Simulation summary

fresnoite (Ba2TiSi2O8), -2.25% biaxial strain parallel to (100)
functional: LDA
calculated bandgap: 4.02 eV

BaPbSn2O6 in Amm2
functional: GW (G₀W₀@PBE)
calculated bandgap: 1.69 eV

ordered W0.5Mo0.5O3 in Pm
functional: LDA
calculated bandgap: 1.32 eV

α-LiAlO2 in R-3m, +1% biaxial strain parallel to (11-20)
functional: GW (G₀W₀@PBE)
calculated bandgap: 9.49 eV